DFT results

Crystal & Symmetry & Theory & Result \\
\hline
P-62m CaAgP(10-10)/P-3m1 Ge₂As₂Te₅(0001) interface & - & r2SCAN+rVV10 & work of separation 0.85 J m-2; d_min (film–substrate) 3.13 angstrom; interfacial dipole -0.93 eV \\
Ti2VGa3 & Immm & r2SCAN + SOC & magnetic anisotropy constant K 0.0082 MJ/m³; E_MCA 0.0048 meV per magnetic atom \\